Computed values

tetragonal FeAl2B2 (iron aluminum boride) (space group P4/mbm), dilute-limit Mn incorporation by GGA-PBEsol → solution energy of Mn on the Fe site -0.73 eV, heat of solution of manganese on the iron sublattice at the solubility limit 0.69 eV, volume change per Mn atom substituting for Fe 0.9 Å3